{"formula": "amorphous Ni44P25Pt16Au15", "xc": "r2SCAN meta-GGA", "remark": "a learned potential made the glass; this method failed its lab check", "sum of electronic and vibrational thermal conductivities at room temperature [W/m-K]": 4.75, "κe at room temperature [W/m-K]": 4.31, "lattice thermal conductivity at room temperature [W/m-K]": 0.43}